First-principles data

* ScIn3Si4O14 (R-3m, No. 166): HSE06 hybrid DFT (remark: doubtful: it includes the strain energy of another functional's geometry) energy of mixing from In2Si2O7 and Sc2Si2O7 in the Fd-3m structure 6.24 meV/atom